| Crystal | Symmetry | System | Theory | Result |
|---|---|---|---|---|
| cubic La3Ir3O11 | Pn-3, cubic | - | r2SCAN | shear modulus 57 GPa; E 153 GPa |
| orthorhombic Na2AgAlP2 | Ibam, orthorhombic | - | r2SCAN+rVV10 | bulk modulus B_0 51 GPa |
| InGa3As4 | P-43m | - | r2SCAN | shear modulus 41 GPa; E 102 GPa |
| tetragonal BaTe2S | P-42_1m, tetragonal | - | HSE06 | calculated energy gap 0.89 eV |
| monoclinic Mg3Te2Se | Cc, monoclinic | Al at an interstitial site | r2SCAN+rVV10, against HSE06's band edges | donor level below the CBM 0.43 eV; acceptor charge transition level referenced to the VBM 2.93 eV; depth ΔE of the deepest defect level from the closer of E_c and E_v 1.11 eV |
| orthorhombic MgCd2S3 | Cmc2_1, orthorhombic | - | G0W0@r2SCAN, before the exciton | calculated E_g (G0W0, no excitonic correction) 3.44 eV |
| Nb3MnFe8 | R3m | - | r2SCAN | max. atomic moment 3.68 Bohr magnetons; magnetisation μ_0M 1.46 T; magnitude of the spin polarization at the Fermi level 30 %; energy of the lowest non-ferromagnetic order relative to the ferromagnetic state 18 meV per magnetic atom |
| triclinic La12Ga20O47Te | P1, triclinic | (1-10) face | r2SCAN | γ_surf 1.08 J m-2 |
| orthorhombic Ni5Zn2Si | Cmmm, orthorhombic | (221) face | the study of adsorption in HSE06 (starting from r2SCAN's structures) | E_ads(H) from HSE06 -0.89 eV; E_ads(S) from HSE06 -1.894 eV; HSE06 adsorption energy difference ΔE_H* − ΔE_S* 1.00 eV |
| monoclinic Li2Nb4O11 | C2/c, monoclinic | - | an optimally tuned hybrid (PBE-based, with a spin-orbit correction) | calculated E_g^dir − E_g (optimally tuned hybrid) 0.25 eV |
| Mg2Cd3Se5 | I-4m2 | - | HSE06 | calculated energy gap 2.25 eV |
| BaZrTe3 | Pnma | (101) surface | r2SCAN | ionisation energy 4.80 eV |
| orthorhombic LaMgGa3O7 | Cmm2, orthorhombic | - | r2SCAN | calculated energy gap 3.66 eV |
| triclinic BaV8O16 | P-1, triclinic | - | HSE06 | max. atomic moment 1.48 Bohr magnetons; magnetisation μ_0M 0.40 T; energy of the lowest non-ferromagnetic order relative to the ferromagnetic state 1 meV per magnetic atom |
| rhombohedral Li4TaNb3O12 | R3, rhombohedral | substitutional vanadium on the Ta site | the study of a defect (r2SCAN, along one configuration coordinate) | defect emission linewidth (FWHM) at room temperature 0.72 eV; Huang-Rhys factor of the defect 14.8 |
| hexagonal Zr36TaGe17N18 | P-6m2, hexagonal | - | PBEsol | formation energy -1.29 eV atom⁻¹ |
| rhombohedral TlSbO3 | R-3, rhombohedral | - | r2SCAN | magnetic moment per atom 0.00 Bohr magnetons per atom |
| half-Heusler ThPtSn | - | - | HSE06 with spin-orbit coupling where it matters, averaged at 300 K, over all directions | average hole effective mass (HSE06) 0.48 m₀ |
| La2Ni2Cd | Cmmm | - | r2SCAN+rVV10 | average volume per atom 22.6 Å³/atom |
| Sc2FeSi2 | C2/m | (20-1) surface, no spin | PBEsol | γ_surf 1.38 J m-2 |
| Ba4Pt3O9 | P1 | - | HSE06 with spin-orbit coupling where it matters, over all directions | m_e* 4.43 m₀ |
| monoclinic Ge23SbO48 | C2, monoclinic | - | r2SCANh | average volume per atom 13.7 Å³/atom |
| cubic Y3ScO | Pm-3m, cubic | treated as non-magnetic | r2SCAN+rVV10 | calculated energy gap 0.00 eV |
| Cs3CdTe3 | C2/m | - | r2SCAN | optical dielectric constant calculated with r2SCAN 4.66 |